Within DFT-r2SCAN, TbNiZn (P-62m, No. 189) is found to have a calculated density of 8.93 g/cm3, a decomposition energy ΔE_d (compound minus competing phases) of 4 meV per atom and a Fermi-level density of states of 0.69 per eV per atom. Within DFT-r2SCAN, BaPt (P63/mmc, No. 194) is found to have a calculated density of 9.05 g/cm3, a decomposition energy ΔE_d (compound minus competing phases) of -44 meV per atom, a cohesive energy E_c of 4.74 eV atom⁻¹ and a Fermi-level density of states of 0.25 per eV per atom. Within DFT-r2SCAN, GaV3N2 (P63/mmc, No. 194) is found to have a calculated density of 6.35 g/cm3, a decomposition energy ΔE_d (compound minus competing phases) of 47 meV per atom, a cohesive energy E_c of 5.39 eV atom⁻¹ and a Fermi-level density of states of 0.38 per eV per atom. AuIn15Se16S8 (Cm, No. 8) was studied in r2SCAN+rVV10, where its calculated density equals 4.45 g/cm3, its decomposition energy ΔE_d (compound minus competing phases) equals 126 meV per atom and its cohesive energy E_c equals 3.33 eV atom⁻¹. Within DFT-r2SCAN, Rb24La7YSb16O48 (P-3m1, No. 164) is found to have a calculated density of 4.73 g/cm3, a decomposition energy ΔE_d (compound minus competing phases) of 1 meV per atom and a cohesive energy E_c of 4.50 eV atom⁻¹. Within r2SCAN+rVV10, ordered TaTe0.5S1.5 (Imm2, No. 44) is found to have a calculated density of 7.49 g/cm3, a decomposition energy ΔE_d (compound minus competing phases) of 66 meV per atom, a cohesive energy E_c of 5.73 eV atom⁻¹ and a Fermi-level density of states of 0.62 per eV per atom. polydymite (trinickel tetrasulfide) was studied in r2SCAN+rVV10, where its calculated density equals 4.90 g/cm3, its decomposition energy ΔE_d (compound minus competing phases) equals -19 meV per atom, its cohesive energy E_c equals 4.37 eV atom⁻¹ and its Fermi-level density of states equals 0.41 per eV per atom. When Ni3S4 (Fd-3m) is measured, the density is 4.7458 g/cm³ (300 K). GdMnAl4 (Pmma, No. 51) was studied in DFT-r2SCAN, where its calculated density equals 4.96 g/cm3, its decomposition energy ΔE_d (compound minus competing phases) equals 57 meV per atom, its cohesive energy E_c equals 3.96 eV atom⁻¹ and its Fermi-level density of states equals 0.34 per eV per atom. CaCu5In (Pnma, No. 62) was studied in DFT-r2SCAN, where its calculated density equals 7.27 g/cm3, its decomposition energy ΔE_d (compound minus competing phases) equals 17 meV per atom, its cohesive energy E_c equals 3.58 eV atom⁻¹ and its Fermi-level density of states equals 0.37 per eV per atom. Within DFT-r2SCAN, HfNb8B12 (Immm, No. 71) is found to have a calculated density of 7.88 g/cm3, a decomposition energy ΔE_d (compound minus competing phases) of 5 meV per atom, a cohesive energy E_c of 7.16 eV atom⁻¹ and a Fermi-level density of states of 0.24 per eV per atom. Within r2SCANh, Ag8Rh7SbS16 (Cm, No. 8) is found to have a calculated density of 5.81 g/cm3 and a decomposition energy ΔE_d (compound minus competing phases) of 39 meV per atom. Sr3OTe2 (Pnma, No. 62) was studied in DFT-r2SCAN, where its calculated density equals 4.69 g/cm3, its decomposition energy ΔE_d (compound minus competing phases) equals 51 meV per atom and its cohesive energy E_c equals 4.43 eV atom⁻¹. Ca2Ag3Ga (Cm) was studied in DFT-r2SCAN, where its calculated density equals 5.83 g/cm3, its decomposition energy ΔE_d (compound minus competing phases) equals 23 meV per atom, its cohesive energy E_c equals 2.95 eV atom⁻¹ and its Fermi-level density of states equals 0.55 per eV per atom. Within r2SCAN+rVV10, Sr5Sb3 (P63/mcm, No. 193) is found to have a calculated density of 4.60 g/cm3, a decomposition energy ΔE_d (compound minus competing phases) of -42 meV per atom, a cohesive energy E_c of 3.49 eV atom⁻¹ and a Fermi-level density of states of 0.04 per eV per atom. Ti2IrGa3 (P63/mmc, No. 194) was studied in DFT-r2SCAN, where its calculated density equals 9.04 g/cm3, its decomposition energy ΔE_d (compound minus competing phases) equals 77 meV per atom, its cohesive energy E_c equals 4.77 eV atom⁻¹ and its Fermi-level density of states equals 0.43 per eV per atom. Ca3Au4 (R-3, No. 148) was studied in DFT-r2SCAN, where its calculated density equals 9.30 g/cm3, its decomposition energy ΔE_d (compound minus competing phases) equals 2 meV per atom, its cohesive energy E_c equals 3.67 eV atom⁻¹ and its Fermi-level density of states equals 0.37 per eV per atom.